Computed values

compound  case  theory  remark  initial-state O 1s binding energy relative to the average for oxygen in the defect-free film [eV]  O 1s binding energy shift in the initial-state approximation, relative to the same atom without the defect [eV]
amorphous InGaZnO4 of low density (5.53 g/cm³)  O atom (bonded to 2 In and 1 Ga; 3.28 Å from the defect) at interstitial H (charge -1; as a hydroxyl; nearest metals In at 2.5 Å, Ga at 2.6 Å, In at 2.8 Å, In at 2.8 Å and Zn at 2.9 Å)  r2SCAN meta-GGA  not checked against measurements; a learned potential made the glass; it may ionize in a larger cell; metals trap two of the electrons, and in HSE06 such forms are almost never as stable as charge +1; without the cell's charged background, about 0.2 eV higher per unit of positive charge; with the core hole its sign may differ  -0.05  0.11